SrMg2Au4Zn in R-3m, #166 by r2SCAN meta-GGA → colour CIELAB (L*) 85, colour CIELAB (a*) 3, colour CIELAB (b*) -6, colour CIELAB (C*) 6
HfCoRh4Zn2 in P4/mmm by r2SCAN meta-GGA → elastic constant (C11) 322 GPa, elastic constant (C12) 112 GPa, elastic constant (C13) 173 GPa, elastic constant (C33) 271 GPa, elastic constant (C44) 108 GPa, elastic constant (C66) 52.7 GPa